Calculated properties

When rhombohedral Nb-Ni compound NbNi3 (0001) (space group R-3m) (thickness t = 12.8 Å) is calculated with r2SCAN+rVV10, the density of states within about 0.2 eV of the Fermi level is 0.455 states/eV per atom.
When tetragonal rutile VO2 (101) (thickness t = 9.5 Å) is calculated with PBEsol, the density of states within about 0.2 eV of the Fermi level is 0.371 states/eV per atom, the spin polarisation near the Fermi level is 88.41 % and the largest spin moment on one atom is 1.124 μB.
When monoclinic Ti-Pt-Cu-Al compound TiPt2CuAl2 (110) (space group P2/m) (thickness t = 11.3 Å) is calculated with HSE06, the density of states within about 0.2 eV of the Fermi level is 0.329 states/eV per atom.
When triclinic Ti-Nb-Mo compound TiNb2Mo6 (001) (space group P-1) (thickness t = 15.1 Å) is calculated with PBEsol, the density of states within about 0.2 eV of the Fermi level is 0.793 states/eV per atom.